First-principles data

Within RPBE on rescaled r2SCAN geometries, the H_i-O_i defect pair in molybdenum (space group Im-3m) (108-site supercell, pair separation 3.17 Å, 1 common host neighbor, H coordinated by 4 Mo and O by 5 Mo) (remark: not checked against measurements) is found to have a binding energy (positive for attraction) of 0.083 eV. The Co-F pair (Co on Cu's site and F on Cu's site) in Cu (space group Fm-3m) (108-site supercell, 4.05 Å apart, on lattice sites 3.57 Å apart, sharing no host neighbours) was studied in RPBE on rescaled r2SCAN geometries (remark: the same calculation in r2SCAN missed its lab check on indium's pairs in Cu and Ag), where its binding energy (positive for attraction) equals -0.023 eV. The C_i-O_i defect pair in elemental rhodium (space group Fm-3m) (supercell size: 108 sites) was studied in PBEsol on rescaled r2SCAN geometries (remark: not checked against measurements; may not be converged with the cell's size), where its binding energy Eb in the most energetically favorable arrangement identified (positive values indicate attraction) equals 0.025 eV. Within RPBE on rescaled r2SCAN geometries, the C-Cl pair (interstitial C and Cl off-centre on a vacant Ru site) in Ru (space group P63/mmc) (96-site supercell, 4.78 Å apart, sharing no host neighbours, C beside 6 Ru, Cl beside 3 Ru) (remark: not checked against measurements; may include binding to the vacancy beside Cl; the interaction reaches far, so further shells and periodic images may matter) is found to have a binding energy (positive for attraction) of 0.085 eV. Within PBEsol on rescaled r2SCAN geometries, the Cu_Al–S_Al pair (with S off-center) in aluminium (space group Fm-3m) (separated by 5.08 Å, their lattice sites by 4.88 Å, no host atom adjacent to both, 3 Al around S, 108-site supercell) (remark: the same calculation in r2SCAN missed its lab check on indium's pairs in Cu and Ag; may include binding to the vacancy beside S; may not be converged with the k-mesh) is found to have a binding energy (positive for attraction) of 0.023 eV.